First-principles data

We ran MACE-MPA-0 (machine-learned potential) on IrPt2NiSi4 [Pm] and found that its G_H is 78.69 GPa and its Hill-averaged Young's modulus is 206.4 GPa.
When Cd4Si3GeN8 [P1] is calculated with SevenNet-0+D3(BJ) (machine-learned potential), the G_H is 73.69 GPa, the Hill-averaged Young's modulus is 193.9 GPa, the Hill-averaged Poisson ratio is 0.316, the longitudinal sound speed in the polycrystalline material is 6.709 km/s, the shear sound speed (polycrystalline) is 3.480 km/s and the θ_D from the mean sound velocity is 502.9 K.
We ran MACE-MPA-0 (machine-learned potential) on Ni6BPb2 [No. 189] and found that its G_H is 8.03 GPa, its Hill-averaged Young's modulus is 23.45 GPa, its c11 is 115.1 GPa, its c12 is 114.2 GPa, its c13 is 78.23 GPa and its c33 is 122.6 GPa.
We ran EAM (force field) on PtNi5Al2 [No. 166] and found that its G_H is 38.01 GPa, its Hill-averaged Young's modulus is 104.7 GPa, its c11 is 230.1 GPa, its c12 is 110.5 GPa, its c13 is 84.14 GPa and its c33 is 257.8 GPa.
We ran Stillinger-Weber (force field) on Cd2ZnTe3 [No. 156] and found that its G_H is 20.13 GPa, its Hill-averaged Young's modulus is 52.79 GPa, its c11 is 79.93 GPa, its c12 is 34.56 GPa, its c13 is 29.62 GPa and its c33 is 73.60 GPa.
When Al3InN4 [No. 221] is calculated with DFT-LDA, the G_H is 176.9 GPa, the Hill-averaged Young's modulus is 428.7 GPa, the c11 is 404.9 GPa, the c12 is 169.0 GPa and the c44 is 232.2 GPa.
We ran DFT (PBEsol) on BaSrHfSnO6 [No. 131] and found that its G_H is 100.5 GPa, its Hill-averaged Young's modulus is 250.6 GPa and its relative energy vs. F-43m ordering is 5.877 meV/atom.
We ran SevenNet-l3i5 (machine-learned potential) on Cu2BrI [No. 26] (in the Cu2ClI lattice) and found that its G_H is 9.99 GPa and its Hill-averaged Young's modulus is 28.36 GPa.
We ran PET-OMat-S (machine-learned potential) on Al2AsBi [P3m1] and found that its G_H is 24.18 GPa, its Hill-averaged Young's modulus is 62.06 GPa, its c11 is 81.19 GPa, its c12 is 32.08 GPa, its c13 is 27.36 GPa and its c33 is 93.92 GPa.
We ran DFT (PBEsol) on zinc-blende CdTe [F-43m] and found that its G_H is 14.08 GPa, its Hill-averaged Young's modulus is 37.98 GPa, its c11 is 53.15 GPa, its c12 is 36.10 GPa and its c44 is 19.71 GPa. As measured, it has a shear modulus of 14 GPa (polycrystal, 298 K), a Young's modulus of 38 GPa (polycrystal, 298 K), a C11 of 55.7 GPa (zincblende, 77 K), a C12 of 36.5 GPa (zinc blende) and a C44 of 19.94 GPa (zincblende, 298 K).
We ran PET-OMat-S (machine-learned potential) on Si [C2/m] and found that its G_H is 51.75 GPa, its Hill-averaged Young's modulus is 127.5 GPa, its Hill-averaged Poisson ratio is 0.232, its empirically predicted hardness H_V is 7.814 GPa, its longitudinal sound speed in the polycrystalline material is 8.216 km/s and its shear sound speed (polycrystalline) is 4.854 km/s. In experiments on Si (Fd-3m), the shear modulus is 66.7 GPa (298 K, Voigt-Reuss-Hill average), the Young's modulus is 160 GPa (300 K, nominal value), the Vickers hardness is 11.7 GPa (175 g load) and the longitudinal speed of sound is 8.95 km/s (298 K, isotropic average from elastic moduli). In experiments on Si (cubic, Fd-3m), the transverse speed of sound is 5.344 km/s (0 K). In experiments on Si (diamond cubic, Fd-3m), the Poisson's ratio is 0.28 (300 K, (100) orientation).
When Ni2CoPd [P4/mmm] is calculated with PET-OMat-S (machine-learned potential), the G_H is 83.03 GPa, the Hill-averaged Young's modulus is 217.2 GPa, the c11 is 333.5 GPa, the c12 is 84.39 GPa, the c13 is 152.4 GPa and the c33 is 253.9 GPa.
We ran PET-OMat-S (machine-learned potential) on SnGe4S2Se3 [No. 160] and found that its G_H is 19.61 GPa, its Hill-averaged Young's modulus is 49.36 GPa, its c11 is 77.56 GPa, its c12 is 22.00 GPa, its c13 is 25.83 GPa and its c33 is 32.43 GPa.
We ran SevenNet-l3i5 (machine-learned potential) on Ni5CuSn6 [No. 164] and found that its G_H is 22.20 GPa, its Hill-averaged Young's modulus is 62.34 GPa, its c11 is 133.4 GPa, its c12 is 118.7 GPa, its c13 is 82.16 GPa and its c33 is 144.1 GPa.
When Ge5C3 [P-43m] is calculated with DFT-LDA, the G_H is 113.7 GPa, the Hill-averaged Young's modulus is 271.0 GPa, the c11 is 262.0 GPa, the c12 is 88.92 GPa, the c44 is 136.5 GPa and the Hill-averaged Poisson ratio is 0.192.
When PtAu [No. 187] is calculated with PET-MAD-S 1.6 (machine-learned potential), the G_H is 32.88 GPa, the Hill-averaged Young's modulus is 92.82 GPa, the energy relative to the CuPt-type phase is 37.06 meV/atom, the Hill-averaged Poisson ratio is 0.412, the longitudinal sound speed in the polycrystalline material is 3.331 km/s and the shear sound speed (polycrystalline) is 1.291 km/s.
We ran PET-OMat-S (machine-learned potential) on Li4AgCl5 [No. 71] and found that its G_H is 15.67 GPa, its Hill-averaged Young's modulus is 40.56 GPa, its Hill-averaged Poisson ratio is 0.294, its longitudinal sound speed in the polycrystalline material is 4.355 km/s, its shear sound speed (polycrystalline) is 2.352 km/s and its θ_D from the mean sound velocity is 296.4 K.
We ran PBEsol+D3(BJ) on AlN [No. 225] (at p = 10 GPa) and found that its G_H is 271.9 GPa, its Hill-averaged Young's modulus is 633.2 GPa and its enthalpy relative to the wurtzite phase is -88.96 meV/atom. In experiments on AlN (P63mc) at ambient pressure, the shear modulus is 131 GPa. In experiments on AlN (phase not stated) at ambient pressure, the Young's modulus is 310 GPa (ceramic, liquid-phase sintered).
We ran Stillinger-Weber (force field) on Zn4S3Te [No. 156] and found that its G_H is 35.81 GPa, its Hill-averaged Young's modulus is 96.66 GPa, its c11 is 188.4 GPa, its c12 is 97.12 GPa, its c13 is 71.64 GPa and its c33 is 131.6 GPa.
When Sn6SSe2Te3 [C2/m] is calculated with PET-OMat-S (machine-learned potential), the G_H is 19.84 GPa and the Hill-averaged Young's modulus is 51.94 GPa.
When rock-salt GaP [Fm-3m] is calculated with GFN1-xTB (tight binding), the G_H is 36.84 GPa, the Hill-averaged Young's modulus is 95.88 GPa, the c11 is 141.7 GPa, the c12 is 49.84 GPa and the c44 is 31.79 GPa. Experimentally, GaP (F-43m) has a Young's modulus of 140 GPa. Experimentally, GaP (zincblende, F-43m) has a shear modulus of 58 GPa (isotropic polycrystal average).
We ran PET-OMat-S (machine-learned potential) on Th2Zn [No. 140] and found that its G_H is 25.36 GPa, its Hill-averaged Young's modulus is 67.57 GPa, its c11 is 105.6 GPa, its c12 is 57.51 GPa, its c13 is 45.59 GPa and its c33 is 98.01 GPa.
We ran MACE-MPA-0 (machine-learned potential) on Fe2CoNi [No. 38] (remark: doubtful: it relaxed to a cell whose proportions differ from the given one's by over 8%) and found that its G_H is 54.62 GPa and its Hill-averaged Young's modulus is 146.1 GPa.
When Ba2InSbTe5 [No. 36] is calculated with MACE-MPA-0 (machine-learned potential), the G_H is 12.92 GPa, the Hill-averaged Young's modulus is 33.31 GPa, the Hill-averaged Poisson ratio is 0.290, the longitudinal sound speed in the polycrystalline material is 2.780 km/s, the shear sound speed (polycrystalline) is 1.513 km/s and the θ_D from the mean sound velocity is 150.0 K.
When Mn3ZnF8 [No. 111] is calculated with PET-OMat-S (machine-learned potential), the G_H is 20.18 GPa, the Hill-averaged Young's modulus is 56.17 GPa, the c11 is 141.1 GPa, the c12 is 59.35 GPa, the c13 is 60.11 GPa and the c33 is 139.2 GPa.
We ran GFN1-xTB (tight binding) on Al5P3As2 [No. 160] and found that its G_H is 33.64 GPa, its Hill-averaged Young's modulus is 86.75 GPa, its c11 is 121.6 GPa, its c12 is 45.96 GPa, its c13 is 37.85 GPa and its c33 is 130.6 GPa.
We ran RPBE+D3 on AlP [No. 186] (in the AlAs lattice) and found that its G_H is 44.07 GPa, its Hill-averaged Young's modulus is 102.0 GPa, its c11 is 113.2 GPa, its c12 is 23.03 GPa and its c13 is 11.53 GPa.
When fluorite ZrO2 is calculated with rigid-ion Morse (force field), the G_H is 161.8 GPa, the Hill-averaged Young's modulus is 412.1 GPa, the c11 is 673.0 GPa, the c12 is 118.1 GPa, the c44 is 111.0 GPa and the Hill-averaged Poisson ratio is 0.273. In the lab, ZrO2 (Fm-3m) shows a Young's modulus of 200 GPa (cubic, ceramic, 293 K), a C11 of 410 GPa (cubic, single crystal, Y2O3-stabilised, 4-20 wt% Y2O3), a C12 of 110 GPa (cubic, single crystal, Y2O3-stabilised, 4-20 wt% Y2O3), a C44 of 60 GPa (cubic, single crystal) and a Poisson's ratio of 0.31 (cubic, 298 K). In the lab, ZrO2 (monoclinic, P21/c) shows a shear modulus of 96 GPa (polycrystal, 298 K).
When KSbS2 [No. 166] is calculated with MACE-MPA-0+D3(BJ) (machine-learned potential), the G_H is 21.38 GPa, the Hill-averaged Young's modulus is 55.07 GPa, the c11 is 76.35 GPa, the c12 is 28.07 GPa, the c13 is 31.14 GPa and the c33 is 58.25 GPa.
When LiAgTa2O6 [No. 146] is calculated with MACE-MPA-0 (machine-learned potential), the G_H is 64.81 GPa, the Hill-averaged Young's modulus is 163.1 GPa, the c11 is 208.7 GPa, the c12 is 60.91 GPa, the c13 is 69.02 GPa and the c33 is 197.4 GPa.
We ran SevenNet-l3i5 (machine-learned potential) on Hf7NbC4 [No. 160] and found that its G_H is 53.75 GPa, its Hill-averaged Young's modulus is 142.6 GPa, its c11 is 218.6 GPa, its c12 is 103.7 GPa, its c13 is 93.39 GPa and its c33 is 216.9 GPa.
When YSc2N3 [I4/mmm] is calculated with PW91, the G_H is 134.1 GPa, the Hill-averaged Young's modulus is 320.1 GPa, the c11 is 358.3 GPa, the c12 is 69.29 GPa, the c13 is 92.54 GPa and the c33 is 341.2 GPa.